DFT results

Within TPSS, Al₄PN₂As (Amm2) (remark: doubtful: it includes the strain energy of another functional's geometry) is found to have a formation energy referenced to the Amm2 phases of Al₄P₃As and Al₄N₃As of 77.53 meV atom⁻¹.